When trigonal CsKPbF6 (space group P3m1) is calculated with DFT (r2SCAN), the highest zone-centre vibration of the computed cell is 506.7 cm⁻¹.

When cubic TaNiCo4 (space group F-43m) is calculated with hybrid DFT (HSE06) (remark: doubtful: the run may have ended in a false, metastable or unconverged electronic or spin state), the highest zone-centre vibration of the computed cell is 383.0 cm⁻¹.

We ran DFT (r2SCAN) on trigonal K2BiF6 (space group P-3m1) and found that its highest zone-centre vibration of the computed cell is 482.0 cm⁻¹.

We ran DFT (r2SCAN) on Na3In3Se2S4 (space group C2/m) and found that its highest zone-centre vibration of the computed cell is 274.5 cm⁻¹ and its energy of mixing from NaInSe2 and NaInS2 in the P-3m1 structure is 6.090 meV/atom.

When rhombohedral ordered Sn0.6Si0.1Ge0.3 (space group R3m) is calculated with DFT (r2SCAN), the highest zone-centre vibration of the computed cell is 355.5 cm⁻¹ and the energy of mixing from Sn3Ge2 and Sn3Si2 in the R3m structure is -0.625 meV/atom.

When Au2MnGeS4 (space group I-4) is calculated with PET-OMat-S (machine-learned potential), the highest zone-centre vibration of the computed cell is 352.9 cm⁻¹.

When NiPt3 (space group R-3m) is calculated with MACE-MPA-0 (machine-learned potential), the highest zone-centre vibration of the computed cell is 195.7 cm⁻¹.

We ran DFT (r2SCAN) on monoclinic SrCa3Sn2O8 (space group Pm) and found that its highest zone-centre vibration of the computed cell is 616.9 cm⁻¹ and its energy of mixing from Ca2SnO4 and Sr2SnO4 in the Pbam structure is 6.891 meV/atom.

When ZrScPd4Zn6 (space group I4mm) is calculated with PET-MAD-S 1.6 (machine-learned potential), the highest zone-centre vibration of the computed cell is 240.7 cm⁻¹ and the energy of mixing from ScPd2Zn3 and ZrPd2Zn3 in the P4mm structure is 8.701 meV/atom.

We ran DFT (r2SCAN) on orthorhombic Pb2Sn2Se2TeS (space group Pmm2) and found that its highest zone-centre vibration of the computed cell is 193.8 cm⁻¹.

We ran PET-MAD-S 1.6 (machine-learned potential) on trigonal BaSr2S3 (space group P-3m1) and found that its highest zone-centre vibration of the computed cell is 266.4 cm⁻¹.

We ran DFT-PBEsol on tetragonal germanium dioxide (space group I-42d) and found that its highest zone-centre vibration of the computed cell is 901.8 cm⁻¹.

We ran r2SCAN+D3(BJ) on trigonal HfMoWO8 (space group P3m1) and found that its highest zone-centre vibration of the computed cell is 1050 cm⁻¹.

We ran DFT-PBEsol on orthorhombic ordered In0.6Al0.4N (space group Imm2) and found that its highest zone-centre vibration of the computed cell is 700.8 cm⁻¹.

We ran DFT (r2SCAN) on AlInS3 (space group Cc) and found that its highest zone-centre vibration of the computed cell is 502.1 cm⁻¹ and its energy of mixing from In2S3 and Al2S3 in the I41md structure is -4.563 meV/atom.

When monoclinic GaAlInBP4 (space group Pm) is calculated with PET-OMat-S+D3(BJ) (machine-learned potential), the highest zone-centre vibration of the computed cell is 678.5 cm⁻¹ and the energy of mixing from GaAl2BP4 and GaIn2BP4 in the Pm structure is -8.777 meV/atom.